First-principles data

inverse Heusler Mn$_2$CoAl, on the lattice of Mn2CoSi by GGA-PBE (remark: doubtful) => maximum site-projected spin moment 2.400 μ_B